Calculated properties

r²SCAN run on C dangling bond (backed by three Si, a C adatom over a second-layer C) with added H near the interface of nitrided SiO2 on the polar faces of 4H-SiC, depth 0.4 Å in the nitrided amorphous SiO₂ from interface 1 with the Si-face (0001) 4H-SiC (remark: one site in one model; this method missed its lab check) finished: C–H separation at charge state 0 = 1.090 Å, C-H stretch harmonic vibrational frequency in the 0 charge state = 3100 1/cm, anharmonic C–H stretching frequency, charge state 0 = 2977 1/cm, harmonic C–deuterium stretch wavenumber, q = 0 = 2276 1/cm, anharmonic C-D LVM wavenumber, q = 0 = 2209 1/cm